Ca2AlNbO6(11-20) (R-3) by r2SCAN → surface energy 1.40 J/m2